a-SiO2 (4.1 OH/nm²), tricarbonyl(trimethylenemethane)ruthenium adsorbed on a full inhibitor layer of butyltrihydroxysilane (bound by Si(nBu)(OH)3 + H* → SiC4H11O2* + H2O; 2.8 per nm²), less one molecule per cell,, lateral cell area: 1.45 nm²; transition-state theory on r2SCAN+rVV10 (remark: not checked against measurements; one patch of a glass that a learned potential made; the slab has a lower form; with estimated vibrations); Arrhenius activation energy for molecular desorption (250 °C): 0.54 eV; log10 A (s⁻¹), molecular desorption, 250 °C: 17.6; log10(k_des/s⁻¹) for molecular desorption at 150 °C: 11.0; log10(k_des/s⁻¹) for molecular desorption at 250 °C: 12.3